Calculated properties

Q: What does r²SCAN+rVV10 give for Dy9S8F11 (P63/mmc)?
A: The ρ is 7.28 g/cm³ and the E_compound − E_competing phases is 53 meV/atom.

Task: estimate the r²SCAN+rVV10 result for CaO2 (P3_121).
Answer: ρ 3.17 g/cm³, E_compound − E_competing phases 18 meV/atom and cohesive energy 4.85 eV per atom
In experiments on CaO2 (I4/mmm), the density is 3.23 g/cm³.